Computed values

We ran PBEsol+DMFT on substitutional Fe on the Co site in PdPtCo2Si2 (P4mm, tetragonal) (Fe doping level: 12.5%) and found that its largest screened d-shell local moment in the paramagnetic phase is 1.898 Bohr magnetons and its largest instantaneous d-electron local moment is 2.305 Bohr magnetons.
When the (110) surface plane of zircon-type neodymium chromate(V) (film 5.1 angstroms in thickness) is calculated with PBEsol+DMFT, the largest screened d-shell local moment in the paramagnetic phase is 0.953 Bohr magnetons, the largest instantaneous d-electron local moment is 1.780 Bohr magnetons and the quasiparticle mass enhancement is 2.766.
When MnScGe(100) (P4/nmm, tetragonal) (film 9.5 angstroms in thickness) is calculated with PBEsol+DMFT, the largest screened d-shell local moment in the paramagnetic phase is 2.953 Bohr magnetons and the largest instantaneous d-electron local moment is 3.231 Bohr magnetons.
We ran PBEsol+DMFT on Zn substituting for Sn in Rh3Sn (Pm-3m) (25% Zn) and found that its largest screened d-shell local moment in the paramagnetic phase is 0.112 Bohr magnetons and its largest instantaneous d-electron local moment is 1.232 Bohr magnetons.
We ran PBEsol+DMFT on Rh2CsAs2(101) (I4/mmm, tetragonal) (film 3.8 angstroms in thickness) and found that its largest screened d-shell local moment in the paramagnetic phase is 0.101 Bohr magnetons, its largest instantaneous d-electron local moment is 1.198 Bohr magnetons and its quasiparticle mass enhancement is 1.083.
When substitutional Fe on the Mn site (next to 1 Ag, 5 Mn and 8 Pd) in AgPd5Mn4 (P4/mmm, tetragonal) (Fe doping level: 25%) is calculated with PBEsol+DMFT (remark: not the ground state), the largest screened d-shell local moment in the paramagnetic phase is 4.039 Bohr magnetons and the largest instantaneous d-electron local moment is 4.116 Bohr magnetons.
When Ge substituting for Ga in CrIrGa2 (Fm-3m) (1 in 16) is calculated with PBEsol+DMFT, the largest screened d-shell local moment in the paramagnetic phase is 3.182 Bohr magnetons and the largest instantaneous d-electron local moment is 3.482 Bohr magnetons.
When substitutional Co on the Mn site in FeMnTa2 (P4/mmm, tetragonal) (1 in every 8 substituted) is calculated with PBEsol+DMFT, the largest screened d-shell local moment in the paramagnetic phase is 1.047 Bohr magnetons and the largest instantaneous d-electron local moment is 1.829 Bohr magnetons.
When CuAu2Ti(110) (P4/mmm, tetragonal) (film 6.3 angstroms in thickness) is calculated with PBEsol+DMFT, the largest screened d-shell local moment in the paramagnetic phase is 0.644 Bohr magnetons, the largest instantaneous d-electron local moment is 1.741 Bohr magnetons and the quasiparticle mass enhancement is 1.528.
We ran PBEsol+DMFT on the (101) surface of CaCo2Sb2 (I4/mmm) (11.8 Å film) and found that its largest screened d-shell local moment in the paramagnetic phase is 1.357 Bohr magnetons, its largest instantaneous d-electron local moment is 1.721 Bohr magnetons and its quasiparticle mass enhancement is 3.665.
We ran PBEsol+DMFT on ScCoNiGa (F-43m) and found that its largest screened d-shell local moment in the paramagnetic phase is 0.507 Bohr magnetons and its largest instantaneous d-electron local moment is 1.467 Bohr magnetons.
We ran PBEsol+DMFT on a neutral missing Fe atom (next to 8 Fe) in IrFe3 (Fm-3m, cubic) (supercell size: 32 atoms) and found that its largest screened d-shell local moment in the paramagnetic phase is 2.504 Bohr magnetons and its largest instantaneous d-electron local moment is 2.766 Bohr magnetons.
When V2TiC2 (Immm, orthorhombic) is calculated with PBEsol+DMFT, the largest screened d-shell local moment in the paramagnetic phase is 0.092 Bohr magnetons and the largest instantaneous d-electron local moment is 1.759 Bohr magnetons.
We ran PBEsol+DMFT on a neutral Fe-on-Al antisite in Ru2FeAl (P4/mmm) (32-atom cell) and found that its largest screened d-shell local moment in the paramagnetic phase is 2.582 Bohr magnetons and its largest instantaneous d-electron local moment is 2.832 Bohr magnetons.
We ran PBEsol+DMFT on Bi substituting for V (site 2 of 2) in Zr3V3C (Fd-3m) (1 in 12) and found that its largest screened d-shell local moment in the paramagnetic phase is 0.571 Bohr magnetons and its largest instantaneous d-electron local moment is 2.026 Bohr magnetons.
When Ni5Co (P2/m, monoclinic) is calculated with PBEsol+DMFT, the largest screened d-shell local moment in the paramagnetic phase is 1.365 Bohr magnetons, the largest instantaneous d-electron local moment is 1.779 Bohr magnetons and the quasiparticle mass enhancement is 2.670.